| crystal | symmetry | system | method | remark | result |
|---|---|---|---|---|---|
| LiAu3 | Pm-3m | (111) surface, 9.2 Å film | MS2 | doubtful: it includes the strain energy of another functional's geometry | surface formation energy 1.05 J m-2 |
| trigonal PtSeTe(112̄0) | #156 | 3.9 Å thick film | DFT-PBEsol | - | density of electronic states g(E) within roughly 0.2 eV on either side of the Fermi level 0.470 states/eV per atom |